First-principles data

At the HSE06 ΔSCF on r²SCAN+rVV10 geometries level, a Si atom (in C5H13OSi; bonded to O and 2 C, and to O of the surface) of the adsorbed product of the step O-SiMe2(NMe2)* + iPrOH → O-SiMe2(OiPr)* + HNMe2 (earlier: SiMe2(NMe2)2 binds at O-H and loses NMe2 as HNMe2) on α-cristobalite SiO₂(101) surface with 4.9 single silanol groups per nm² (surface coverage 0.61 nm⁻²) (remark: not checked against measurements; the product may have lower forms) shows a Si 2p3/2 core-level shift relative to Si bonded to 2 N and 2 C in gas-phase SiMe2(NMe2)2 of 1.63 eV.